DFT results

## In$_{3}$Sb$_{3}$SeS$_{2}$Te$_{6}$, 2D form
r²SCAN+D4 results
remark: doubtful: it includes the strain energy of another functional's geometry
mixing energy relative to isostructural InSbSeTe$_{2}$ and InSbSTe$_{2}$ sheets: -0.680 meV atom⁻¹